Simulation summary

Formula; Space group; Theory; Result
HfVSi₂O₇; C2, no. 5; r2SCAN+U; "shear modulus 77.5 GPa; Young's modulus 201 GPa; Poisson ratio 0.29; density 5.15 g/cm³; hydrostatic bulk modulus 161 GPa; universal anisotropy index 0.73"
HfMo2Fe9; R-3m; r2SCAN; "sizes of spin moments (with spin-orbit coupling, Hf) 0.40 μB; net spin moment (with spin-orbit coupling) 20.84 μB per formula unit"